Calculated properties

When Zr3Te5Se in R3 (keeping the Pt3Te5Se lattice) is calculated with r2SCAN+D3(BJ), the N(E) within ~0.2 eV of E_F is 0.318 states/eV per atom.
When NiCuSb2 in P-3m1 (+2% biaxial strain parallel to (11-20)) is calculated with r2SCAN meta-GGA, the N(E) within ~0.2 eV of E_F is 0.359 states/eV per atom, the average Fermi velocity is 7.585 10⁵ m/s, the energy difference ΔE with respect to the unstrained lattice is 6.904 meV per atom and the direction-averaged in-plane stress σ_ip (positive for tension) is 2.916 GPa.
We ran WC on Pd4AuIn in C2/m (at 3 GPa) and found that its N(E) within ~0.2 eV of E_F is 0.479 states/eV per atom.
We ran BLYP on TiPt2 in I4/mmm and found that its N(E) within ~0.2 eV of E_F is 0.707 states/eV per atom and its average Fermi velocity is 2.976 10⁵ m/s.
We ran HSEsol on RuAuZnSn in F-43m and found that its N(E) within ~0.2 eV of E_F is 0.599 states/eV per atom and its average Fermi velocity is 5.628 10⁵ m/s.
When Cu2Al3 in P-3m1 is calculated with DFT-LDA, the N(E) within ~0.2 eV of E_F is 0.257 states/eV per atom.
When Ga2Si in C2/m (keeping the Ga2Al lattice) is calculated with DFT-LDA, the N(E) within ~0.2 eV of E_F is 0.388 states/eV per atom and the average Fermi velocity is 12.12 10⁵ m/s.
We ran HSE06 hybrid DFT on TiZr2Si2 in P4/mbm (keeping the TiTa2Si2 lattice) and found that its N(E) within ~0.2 eV of E_F is 0.656 states/eV per atom.
When antiperovskite Mn3InN in Pm-3m is calculated with r2SCAN+SOC, the N(E) within ~0.2 eV of E_F is 0.615 states/eV per atom, the maximum local spin moment is 3.533 μB and the maximum absolute site-resolved orbital moment m_orb is 0.014 μB.
We ran r2SCAN meta-GGA on CuZnGe in F-43m (keeping the AuZnGe lattice) and found that its N(E) within ~0.2 eV of E_F is 0.354 states/eV per atom, its average Fermi velocity is 10.32 10⁵ m/s, its direction-averaged Drude plasma frequency is 7.428 eV and its direction-averaged resistivity scaling figure of merit (ρ_0λ) is 9.644 10⁻¹⁶ Ω m².
We ran DFT-LDA on AuCu4Ag in F-43m (on the lattice of AuCu4In) and found that its N(E) within ~0.2 eV of E_F is 0.330 states/eV per atom.
We ran rMS-RPBEl on V6N2O in P-31m and found that its N(E) within ~0.2 eV of E_F is 0.734 states/eV per atom.
When SrYGa in I4/mmm is calculated with r2SCAN meta-GGA, the N(E) within ~0.2 eV of E_F is 0.265 states/eV per atom.
We ran rSCAN on CoAl2 in I4/mmm and found that its N(E) within ~0.2 eV of E_F is 0.499 states/eV per atom and its average Fermi velocity is 3.127 10⁵ m/s.
We ran DFT-LDA on Ru2CO in I41/amd and found that its N(E) within ~0.2 eV of E_F is 0.987 states/eV per atom.
We ran PBEsol+U on EuRhSi in P4/nmm and found that its N(E) within ~0.2 eV of E_F is 0.436 states/eV per atom, its spin polarization P close to the Fermi level is -5.64 % and its maximum local spin moment is 6.782 μB.
We ran optB88-vdW on NiAl3 in Pmmm and found that its N(E) within ~0.2 eV of E_F is 0.417 states/eV per atom.
When SrCu5 in F-43m is calculated with r2SCAN meta-GGA, the N(E) within ~0.2 eV of E_F is 0.563 states/eV per atom.
We ran OFR2 on FePt in Amm2 and found that its N(E) within ~0.2 eV of E_F is 0.694 states/eV per atom, its spin polarization P close to the Fermi level is -54.33 % and its maximum local spin moment is 3.003 μB. Experimentally, FePt (CuAuI type, P4/mmm) has an ordered moment of 2.8 μB (for Fe, 300 K, ordered, moment parallel to c, neutron diffraction).
We ran r2SCAN meta-GGA on Ta2MoCo in P4/mmm and found that its N(E) within ~0.2 eV of E_F is 0.727 states/eV per atom and its average Fermi velocity is 3.502 10⁵ m/s.
We ran HSEsol on NbMoVCrC2 in P4mm and found that its N(E) within ~0.2 eV of E_F is 0.412 states/eV per atom, its Hill-averaged shear modulus G_H is 187.5 GPa, its Hill Young's modulus E_H is 466.3 GPa, its C11 is 542.8 GPa, its C12 is 239.6 GPa and its C13 is 152.2 GPa.
We ran DFT (PBEsol) on TaRu in Pmmn (keeping the MoRu lattice) and found that its N(E) within ~0.2 eV of E_F is 1.166 states/eV per atom and its average Fermi velocity is 3.815 10⁵ m/s.
When Ti2WIn in P4/mmm (+2% strain applied along the [110] axis) is calculated with HSE03+SOC, the N(E) within ~0.2 eV of E_F is 0.484 states/eV per atom, the average Fermi velocity is 4.036 10⁵ m/s, the energy difference ΔE with respect to the unstrained lattice is 4.547 meV per atom and the uniaxial stress (+ tensile, − compressive) is 4.207 GPa.
When Ge2SiC in P-4m2 (+2.25% uniaxial strain along [110]) is calculated with TASK, the N(E) within ~0.2 eV of E_F is 0.023 states/eV per atom.
We ran BEEF-vdW on Ti5Rh in P4/mmm and found that its N(E) within ~0.2 eV of E_F is 1.328 states/eV per atom.
We ran DFT (PBEsol) on TiNbVBi in I4/mmm (+0.5% biaxial strain parallel to (100)) and found that its N(E) within ~0.2 eV of E_F is 0.750 states/eV per atom, its energy difference ΔE with respect to the unstrained lattice is 0.606 meV per atom and its direction-averaged in-plane stress σ_ip (positive for tension) is 1.122 GPa.
When NiCu2Al3 in P-3m1 is calculated with DFT-LDA, the N(E) within ~0.2 eV of E_F is 0.196 states/eV per atom.
When CoPtB2 in Amm2 (keeping the CoNiB2 lattice) is calculated with rMS-RPBEl, the N(E) within ~0.2 eV of E_F is 0.337 states/eV per atom and the average Fermi velocity is 5.181 10⁵ m/s.
We ran DFT-LDA on Tl2SbBi in I-42d and found that its N(E) within ~0.2 eV of E_F is 0.167 states/eV per atom.
We ran LAK on Rb2AgAuTe2 in P-6m2 (keeping the K2AgAuTe2 lattice) and found that its N(E) within ~0.2 eV of E_F is 0.031 states/eV per atom.
We ran HSE06 hybrid DFT on BaCuZnGa2 in I-4m2 (keeping the BaAuZnGa2 lattice) and found that its N(E) within ~0.2 eV of E_F is 0.500 states/eV per atom.
We ran r2SCAN meta-GGA on Sc2RhNi in P4/mmm and found that its N(E) within ~0.2 eV of E_F is 0.487 states/eV per atom and its average Fermi velocity is 5.149 10⁵ m/s.